First-principles data

| Formula | Symmetry | System | Functional | Remark | Result |
|---|---|---|---|---|---|
| Sc₃Se₃S | Pm3̄m, no. 221 | - | r2SCAN+rVV10 | - | formation energy from the elements -1.94 eV per atom |
| MgB₁₂H₁₀ | Imma, no. 74 | - | DFT-r2SCAN | - | G 12 GPa; elastic modulus 30 GPa |
| HgAg₅Ti | P4/nmm, no. 129 | - | DFT-r2SCAN | the magnetic order is undecided | magnetic moment per atom 0.04 Bohr magnetons per atom |
| RuZn₃O₄ | I4/mmm, no. 139 | - | DFT-HSE06 | - | computed smallest direct band-gap energy E_g,dir 1.50 eV |
| LiTi2Fe2Rh4Sn3 | I4/mmm | - | DFT-r2SCAN | the magnetic order is undecided | largest atomic magnetic moment 2.11 μB; saturation magnetic polarisation J_s 0.00 T; modulus of the electron spin polarization P(E_F) 0.00 %; E(lowest non-FM order) − E(FM) -1 meV per magnetic atom |
| Fe9O14 | P21/c | - | r2SCAN+U | - | largest atomic magnetic moment 3.89 μB; saturation magnetic polarisation J_s 0.00 T; E(lowest non-FM order) − E(FM) -218 meV per magnetic atom |
| AlIBr₂ | P3₁12, no. 151 | - | DFT-r2SCAN | - | average volume per atom 29.1 Å3/atom |
| Sn₄GaSb | P6₃mc, no. 186 | (101̄1) slab | r2SCAN+rVV10 | - | specific surface energy 0.73 J/m2 |
| TcO₃ | Pm3̄m, no. 221 | - | DFT-HSE06 | - | crystal density 4.77 g/cm³; decomposition energy (negative if stable) 119 meV per atom |
| MnMoTeO6 | P21212 | - | DFT-r2SCAN | - | formation energy from the elements -1.77 eV per atom |
| NbAg₂O₃ | Pma2, no. 28 | - | DFT-r2SCAN | - | average volume per atom 14.7 Å3/atom |
| IrO3 | Fd-3m | (111) surface | DFT-r2SCAN | - | specific surface energy 0.61 J/m2 |
| Bi2B9S9 | P-3m1 | no spin | r2SCAN+rVV10 | - | crystal density 3.86 g/cm³; cohesive energy E_c 4.89 eV per atom |
| NbGaO₂ | Pm, no. 6 | - | DFT-r2SCAN | - | average volume per atom 14.8 Å3/atom |
| CrTb₆Te₂ | P6̄2m, no. 189 | (101̄0) slab | DFT-r2SCAN | - | workfunction 3.01 eV |
| Co₃TeO₅ | P1̄, no. 2 | - | r2SCAN+U+rVV10 | - | average volume per atom 11.7 Å3/atom |
| MgSrPF | P4/nmm, no. 129 | - | DFT-r2SCAN | - | computed band gap 2.18 eV |
| CoBTe₃ | P2₁, no. 4 | - | r2SCAN+rVV10 | - | crystal density 6.99 g/cm³; decomposition energy (negative if stable) 76 meV per atom; cohesive energy E_c 3.81 eV per atom; N(E_F) 0.35 per eV per atom |
| RuSr₄O₆ | R3̄c, no. 167 | - | DFT-r2SCAN | - | spin-spiral stabilization energy relative to the most stable collinear configuration 0.0 meV per magnetic atom; proportion of the spin-twist energy penalty cancelled by competing interactions 65 %; angle away from parallel or antiparallel alignment for the spiral's nearest rotating spins 0.00 °; spin-spiral rotation angle per unit length 0 ° per nm |
| double perovskite CrFeGd₂O₆ | - | - | r2SCAN+U | the magnetic order is undecided | largest atomic magnetic moment 6.85 μB; saturation magnetic polarisation J_s 1.64 T; E(lowest non-FM order) − E(FM) -26 meV per magnetic atom |
| CdSeO₄ | Cmcm, no. 63 | (021) slab | r2SCAN+rVV10 | - | specific surface energy 0.60 J/m2 |
| Sn₃IrFe₄Ta₂Ti | I4̄m2, no. 119 | double counting: fixed, bands: r2scan, kelvin: 600 | r2SCAN+DMFT at 600 K with a fixed double counting | - | proportion of states on the magnetic ions at the poorer edge of the DMFT band gap, defined as 0 if the gap is absent or set by a broad band 0.00 % |
| CaSiO3 | Imma | (130) surface | DFT-r2SCAN | - | ionization potential (IP) 6.27 eV |
| BaTiB₂O₆ | P6₃/m, no. 176 | - | DFT-HSE06 | - | computed smallest direct band-gap energy E_g,dir 4.18 eV |